Computed values

Within HSE06, a (001)-oriented surface of AgBS2 [C2/c] (film 4.6 angstroms in thickness) is found to have an E_surf of 0.22 J/m2.